Computed values

formula & space group & case & method & remark & net spin on all the H atoms [electrons] & net spin on all the Hf atoms [electrons] & net spin on all the La atoms [electrons] & net spin on all the O atoms [electrons] \\
\hline
polar orthorhombic HfO2 & Pca21 & La–H complex (La(Hf)–H(i)), q = +1, S = 1/2, approximately C1 symmetry & DD-PBE0 on HSE06 geometries & a lower, rearranged state exists; the electron may be partly the host's own & 0.00 & -0.02 & 0.03 & 0.99 \\